BEEF-vdW run on titanium monotelluride (I41md), neutral interstitial Te (Te_i), 36-atom cell, Te-rich growth conditions finished: formation energy = 5.18 eV
DFT (r2SCAN) run on HfZr2TiO8 (C2/m), neutral Ti-on-Zr antisite, 36-atom cell finished: calculated widest gap near the Fermi level = 2.957 eV, calculated gap between filled and empty levels = 2.957 eV
vdW-DF-cx run on Mg2Zn3S4Se (Cm), neutral S vacancy (V_S) (site 4 of 4), 30-atom supercell, referenced to the pure elements (remark: doubtful: it includes the strain energy of another functional's geometry) finished: formation energy = 4.07 eV
DFT (PBEsol) run on AgSi2As3 (Cc) finished: bulk modulus = 72 GPa
r2SCAN+rVV10 run on (101) Ti2Ni surface (I4/mmm), t_film = 14.2 Å finished: surface energy = 2.68 J/m²
PET-OMat-S (machine-learned potential) run on (100) AgCuAu2Sn2 surface (Immm), t_film = 6.0 Å finished: surface energy = 0.65 J/m²
DFT (LDA) run on Ti3Ru2Cu (P4/mmm) finished: density of states within about 0.4 eV of the Fermi level = 0.687 states/eV per atom
EAM (force field) run on Au5Ag2Al (Pbam) finished: shear modulus (Hill average) = 30.65 GPa, Young's modulus (Hill average) = 85.75 GPa, Poisson's ratio (Hill average) = 0.399, longitudinal speed of sound in a polycrystal = 3.470 km/s, transverse speed of sound in a polycrystal = 1.423 km/s, elastic Debye temperature = 187.1 K
GFN1-xTB (tight binding) run on Ti6VMoC6N2 (Pm) finished: volume = 9.3 Å³ per atom
BEEF-vdW run on Sc2GeTe (P63/mmc), Sb replacing Ge (Sb_Ge), 1-in-8 replacement (remark: doubtful: it includes the strain energy of another functional's geometry) finished: substitution energy = -0.31 eV
HSE06+D3 run on indium monotelluride (R-3m), atomically thin sheet, number of layers: 3 finished: electron effective mass = 0.13 electron masses
HSE12s+SOC run on Ca3Ag2 (P4/mbm) finished: calculated band gap = 0.00 eV
TM run on Ga2BP3 (P3m1), (11-20) surface, 7.3 Å film (remark: doubtful: it includes the strain energy of another functional's geometry) finished: surface energy = 0.69 J/m²
DFT (r2SCAN) run on IrPt3Sb8 (R-3) finished: lattice constant a = 9.162 Å, lattice constant c = 11.28 Å
DFT (r2SCAN) run on (110) TiV4Pt5 surface (P4/mmm), t_film = 5.7 Å finished: largest spin moment on one atom = 2.304 μB
rVV10 run on Mo2VReTe8 (Imm2), neutral Te vacancy (Vac_Te) (site 2 of 4), 24-atom supercell, referenced to the pure elements (remark: doubtful: the cell, or its vacuum, may be too small for this result) finished: formation energy = 1.71 eV